Al2Tm [Fd-3m, #227] by PBEsol => density of states N(E) averaged over approximately E_F ± 0.4 eV 2.737 states/eV per atom, spin polarization ratio near the Fermi energy -79.59 %, largest atomic spin magnetic moment 1.323 μ_B
Zn5Ir6Ge [Cmmm, #65], neutral zinc vacancy (site 2 of 3), 36 atoms/cell by r2SCAN => density of states N(E) averaged over approximately E_F ± 0.4 eV 0.585 states/eV per atom
CoRhRu [I4mm, #107] by HSE06 (remark: doubtful: the run may have ended in a false, metastable or unconverged electronic or spin state) => density of states N(E) averaged over approximately E_F ± 0.4 eV 0.666 states/eV per atom, spin polarization ratio near the Fermi energy 16.84 %, largest atomic spin magnetic moment 2.249 μ_B
Ir7V [Fm-3m, #225], neutral iridium vacancy (next to 10 Ir and 2 V), 32 atoms/cell by PBEsol => density of states N(E) averaged over approximately E_F ± 0.4 eV 0.860 states/eV per atom
InZn2La2 [P4/mbm, #127], neutral indium vacancy, 30 atoms/cell by r2SCAN+D3(BJ)+SOC => density of states N(E) averaged over approximately E_F ± 0.4 eV 0.774 states/eV per atom
Hf6GaBi2 [P-62m] by HSE12s => density of states N(E) averaged over approximately E_F ± 0.4 eV 0.297 states/eV per atom
Ga2Co3Fe3 [Pmmm, #47], platinum substituting for iron (next to 4 Fe and 4 Ga), Pt doping level: 8.33% by r2SCAN => density of states N(E) averaged over approximately E_F ± 0.4 eV 0.449 states/eV per atom, spin polarization ratio near the Fermi energy -27.53 %, total spin magnetic moment of the cell 46.52 μ_B, largest atomic spin magnetic moment 3.035 μ_B
BiPt4Sb3Se4 [Cm, #8] by r2SCAN (remark: doubtful: the average over energy may be far from the value at the Fermi level itself, and can even change the other way) => density of states N(E) averaged over approximately E_F ± 0.4 eV 0.410 states/eV per atom
AgYLa2 [C2/m, #12] by GAM => density of states N(E) averaged over approximately E_F ± 0.4 eV 1.537 states/eV per atom
LaPdGa2Si [C2] by HSE06 => density of states N(E) averaged over approximately E_F ± 0.4 eV 0.211 states/eV per atom
Mo3TaSSe7 [P3m1, #156], neutral sulfur interstitial, 36 atoms/cell by rev-vdW-DF2 => density of states N(E) averaged over approximately E_F ± 0.4 eV 0.292 states/eV per atom
CrMoWC3 [P-6, #174], titanium substituting for chromium, site fraction 1/6 by MS-B86bl => density of states N(E) averaged over approximately E_F ± 0.4 eV 0.335 states/eV per atom
Zn4CaGe3 [P4/mmm, #123], neutral calcium vacancy, 32 atoms/cell by r2SCAN => density of states N(E) averaged over approximately E_F ± 0.4 eV 0.199 states/eV per atom
Pd8As2P [P-1], neutral As vacancy, 33-atom cell by BEEF-vdW => density of states N(E) averaged over approximately E_F ± 0.4 eV 0.429 states/eV per atom
NbBSe [R-3m, #166] by SCAN+rVV10 (remark: doubtful) => density of states N(E) averaged over approximately E_F ± 0.4 eV 0.180 states/eV per atom
Ga3NiRh2 [P4/mmm, #123], aluminum substituting for gallium (14-fold site), site fraction 1/12 by r2SCAN => density of states N(E) averaged over approximately E_F ± 0.4 eV 0.420 states/eV per atom